Simulation summary

r²SCAN run on non-crystalline In–Ga–Zn oxide with [In]:[Ga]:[Zn] = 4:2:3, In atom (neighbours O at 2.12, 2.22, 2.23, 2.24 and 2.60 Å; H at 1.87 Å; nearest metal Zn at 3.36 Å; 1.87 Å from the defect) at interstitial H (charge -1; as H on metal; nearest metals In at 1.9 Å, In at 1.9 Å, Zn at 3.5 Å, Zn at 3.5 Å and In at 3.6 Å) (remark: not checked against measurements; a learned potential made the glass; usually not the lowest form at this charge; includes a lasting rearrangement of the glass; without the cell's charged background, about 0.2 eV higher per unit of positive charge; with the core hole its sign may differ) finished: initial-state contribution to the In 1s binding energy shift from the average over In atoms in the defect-free film = 0.49 eV, In 1s binding energy shift in the initial-state approximation, relative to the same atom without the defect = 0.26 eV
r²SCAN run on amorphous form of InGaZnO4, In atom (with a share of the trapped electrons; neighbours O at 2.10, 2.24 and 2.30 Å; nearest metal In at 2.99 Å; 3.11 Å from the defect) at interstitial H (charge -1; as a hydroxyl; nearest metals Zn at 2.4 Å, Ga at 2.4 Å, Zn at 2.7 Å, In at 3.1 Å and In at 3.3 Å) (remark: not checked against measurements; a learned potential made the glass; metals trap two of the electrons, and in HSE06 such forms are almost never as stable as charge +1; includes a lasting rearrangement of the glass; without the cell's charged background, about 0.2 eV higher per unit of positive charge; with the core hole its sign may differ) finished: initial-state contribution to the In 1s binding energy shift from the average over In atoms in the defect-free film = 0.93 eV, In 1s binding energy shift in the initial-state approximation, relative to the same atom without the defect = 0.66 eV
r²SCAN run on non-crystalline In–Ga–Zn oxide with [In]:[Ga]:[Zn] = 2:1:1, In atom (bonded to 5 O; 3.84 Å from the defect) at an O vacancy holding one H (charge +1; as H on metal; the missing O was bonded to 2 In and 1 Ga; nearest metals In at 2.1 Å, In at 2.4 Å, Zn at 2.6 Å, Ga at 2.7 Å and Zn at 3.1 Å) (remark: not checked against measurements; a learned potential made the glass; without the cell's charged background, about 0.2 eV higher per unit of positive charge; with the core hole its sign may differ) finished: initial-state contribution to the In 1s binding energy shift from the average over In atoms in the defect-free film = 0.14 eV, In 1s binding energy shift in the initial-state approximation, relative to the same atom without the defect = 0.04 eV
r²SCAN run on non-crystalline In–Ga–Zn oxide with [In]:[Ga]:[Zn] = 10:1:1, In atom (bonded to 5 O; 3.73 Å from the defect) at an O vacancy holding one H (charge -1; as H on metal; the missing O was bonded to 4 In; nearest metals In at 1.7 Å, In at 1.9 Å, In at 2.2 Å, In at 3.1 Å and In at 3.7 Å) (remark: not checked against measurements; a learned potential made the glass; it may ionize in a larger cell; metals trap two of the electrons, and in HSE06 such forms are almost never as stable as charge +1; without the cell's charged background, about 0.2 eV higher per unit of positive charge; with the core hole its sign may differ) finished: initial-state contribution to the In 1s binding energy shift from the average over In atoms in the defect-free film = -0.08 eV, In 1s binding energy shift in the initial-state approximation, relative to the same atom without the defect = -0.01 eV
r²SCAN run on amorphous In-Ga-Zn oxide (In:Ga:Zn = 3:2:1), In atom (bonded to 6 O; 2.67 Å from the defect) at interstitial H (charge -1; as a hydroxyl; nearest metals Zn at 2.5 Å, Ga at 2.5 Å, In at 2.7 Å, In at 2.8 Å and Ga at 3.0 Å) (remark: not checked against measurements; a learned potential made the glass; metals trap two of the electrons, and in HSE06 such forms are almost never as stable as charge +1; without the cell's charged background, about 0.2 eV higher per unit of positive charge; with the core hole its sign may differ) finished: initial-state contribution to the In 1s binding energy shift from the average over In atoms in the defect-free film = 0.33 eV, In 1s binding energy shift in the initial-state approximation, relative to the same atom without the defect = -0.05 eV
r²SCAN run on amorphous In-Ga-Zn oxide (In:Ga:Zn = 1:3:2), In atom (neighbours O at 2.06, 2.12, 2.15 and 2.17 Å; H at 1.82 Å; nearest metal Zn at 2.95 Å; 1.82 Å from the defect) at interstitial H (charge -1; as H on metal; nearest metals In at 1.8 Å, Ga at 2.7 Å, Ga at 2.7 Å, Zn at 2.8 Å and Zn at 2.9 Å) (remark: not checked against measurements; a learned potential made the glass; usually not the lowest form at this charge; without the cell's charged background, about 0.2 eV higher per unit of positive charge; with the core hole its sign may differ) finished: initial-state contribution to the In 1s binding energy shift from the average over In atoms in the defect-free film = -0.37 eV, In 1s binding energy shift in the initial-state approximation, relative to the same atom without the defect = -0.34 eV
r²SCAN run on non-crystalline In–Ga–Zn oxide with [In]:[Ga]:[Zn] = 3:1:2, In atom (with a share of the trapped electrons; neighbours O at 2.24, 2.24, 2.26, 2.26 and 2.30 Å; nearest metal In at 3.07 Å; 1.87 Å from the defect) at an O vacancy (charge 0; the missing O was bonded to 3 In; nearest metals In at 1.3 Å, In at 1.9 Å, In at 2.6 Å, In at 3.6 Å and Zn at 3.8 Å) (remark: not checked against measurements; a learned potential made the glass; with the core hole its sign may differ) finished: initial-state contribution to the In 1s binding energy shift from the average over In atoms in the defect-free film = 0.28 eV, In 1s binding energy shift in the initial-state approximation, relative to the same atom without the defect = 0.55 eV
r²SCAN run on amorphous In-Ga-Zn oxide (In:Ga:Zn = 1:2:1), In atom (bonded to 5 O; 2.81 Å from the defect) at an O vacancy holding one H (charge +1; as H on metal; the missing O was bonded to 2 In and 1 Ga; nearest metals In at 2.0 Å, In at 2.1 Å, Ga at 3.0 Å, In at 3.3 Å and Zn at 3.3 Å) (remark: not checked against measurements; a learned potential made the glass; without the cell's charged background, about 0.2 eV higher per unit of positive charge; with the core hole its sign may differ) finished: initial-state contribution to the In 1s binding energy shift from the average over In atoms in the defect-free film = 0.50 eV, In 1s binding energy shift in the initial-state approximation, relative to the same atom without the defect = 0.15 eV
r²SCAN run on amorphous In-Ga oxide (In:Ga = 1:1), In atom (bonded to 5 O; 2.97 Å from the defect) at interstitial H (charge -1; as a hydroxyl; nearest metals In at 2.7 Å, In at 2.7 Å, Ga at 2.9 Å, In at 3.0 Å and In at 3.0 Å) (remark: not checked against measurements; a learned potential made the glass; metals trap two of the electrons, and in HSE06 such forms are almost never as stable as charge +1; without the cell's charged background, about 0.2 eV higher per unit of positive charge; with the core hole its sign may differ) finished: initial-state contribution to the In 1s binding energy shift from the average over In atoms in the defect-free film = -0.28 eV, In 1s binding energy shift in the initial-state approximation, relative to the same atom without the defect = 0.02 eV
r²SCAN run on non-crystalline In–Ga–Zn oxide with [In]:[Ga]:[Zn] = 5:1:6, In atom (bonded to 5 O; 3.57 Å from the defect) at an O vacancy (charge +2; the missing O was bonded to 1 In and 3 Zn; nearest metals Zn at 2.0 Å, In at 2.3 Å, Zn at 2.4 Å, Zn at 2.5 Å and In at 3.6 Å) (remark: not checked against measurements; a learned potential made the glass; without the cell's charged background, about 0.2 eV higher per unit of positive charge; with the core hole its sign may differ) finished: initial-state contribution to the In 1s binding energy shift from the average over In atoms in the defect-free film = 0.23 eV, In 1s binding energy shift in the initial-state approximation, relative to the same atom without the defect = 0.24 eV
r²SCAN run on non-crystalline In–Ga–Zn oxide with [In]:[Ga]:[Zn] = 2:3:1, In atom (bonded to 7 O; to 6 O without the defect; 3.94 Å from the defect) at interstitial H (charge -1; as H on metal; nearest metals Ga at 1.6 Å, In at 2.2 Å, Ga at 3.0 Å, Zn at 3.0 Å and Ga at 3.3 Å) (remark: not checked against measurements; a learned potential made the glass; usually not the lowest form at this charge; includes a lasting rearrangement of the glass; without the cell's charged background, about 0.2 eV higher per unit of positive charge; with the core hole its sign may differ) finished: initial-state contribution to the In 1s binding energy shift from the average over In atoms in the defect-free film = -0.10 eV, In 1s binding energy shift in the initial-state approximation, relative to the same atom without the defect = 0.01 eV
r²SCAN run on non-crystalline In–Ga–Zn oxide with [In]:[Ga]:[Zn] = 4:1:1, In atom (bonded to 5 O; 2.68 Å from the defect) at interstitial H (charge +1; as a hydroxyl; nearest metals In at 2.7 Å, Ga at 2.7 Å, In at 2.7 Å, In at 2.8 Å and In at 2.9 Å) (remark: not checked against measurements; a learned potential made the glass; without the cell's charged background, about 0.2 eV higher per unit of positive charge; with the core hole its sign may differ) finished: initial-state contribution to the In 1s binding energy shift from the average over In atoms in the defect-free film = 0.30 eV, In 1s binding energy shift in the initial-state approximation, relative to the same atom without the defect = 0.34 eV